{"compound": "AlIr", "space_group": "Pm3̄m", "system": "diffusion of interstitial helium, highest saddle point along the three-dimensional migration path, He adjacent to 2 Al and 2 Ir", "method": "DFT-r2SCAN", "remark": "the real crystal is probably full of vacancies, unlike this ideal one", "lower local-mode energy ħω_⊥ of helium transverse to the path (frozen host) [meV]": 72, "higher He vibrational frequency ħω normal to the jump path in a rigid host lattice [meV]": 76}
{"compound": "wurtzite aluminium nitride", "system": "calcium-on-aluminum substitution adjacent to a scandium-on-aluminum substitution, charge 0, spin 1/2, about C1 symmetry, nucleus: N with 4 Al at 1.86 to 1.90 Å, 2.79 Å from the atom with the most spin", "method": "DFT-HSE06", "smallest-magnitude principal value of the ¹⁴N hyperfine tensor [MHz]": 0.44, "intermediate-magnitude principal value of the ¹⁴N hyperfine tensor [MHz]": 0.46, "¹⁴N HFC tensor principal value of greatest magnitude [MHz]": 9.93, "core contribution to A_iso(¹⁴N) [MHz]": -3.00}
{"compound": "Ga vacancy in the interface region of an Al₂O₃ overlayer on Ga-terminated GaAs(001)", "system": "depth 6.1 Å into GaAs from interface 1 (top cation-terminated GaAs(001)/Al₂O₃ interface), bonded to 4 As", "method": "DFT-HSE06", "remark": "one site in one model; this method missed its lab check", "Fermi contact coupling of 75As at the atom carrying the most spin, charge state -2 [MHz]": 380.1}
{"compound": "a-InGaZnO (In:Ga:Zn = 5:1:6)", "system": "In atom (bonded to 5 O; 3.17 Å from the defect) at interstitial H (charge -1; as a hydroxyl; nearest metals Zn at 2.2 Å, Zn at 2.4 Å, In at 2.5 Å, Zn at 2.7 Å and In at 2.7 Å)", "method": "DFT-r2SCAN", "remark": "not checked against measurements; a learned potential made the glass; it may ionize in a larger cell; metals trap two of the electrons, and in HSE06 such forms are almost never as stable as charge +1; without the cell's charged background, about 0.2 eV higher per unit of positive charge; with the core hole its sign may differ", "initial-state In 1s binding energy relative to the average for indium in the defect-free film [eV]": 0.16, "initial-state In 1s core-level binding energy shift relative to the same atom in the defect-free structure [eV]": -0.15}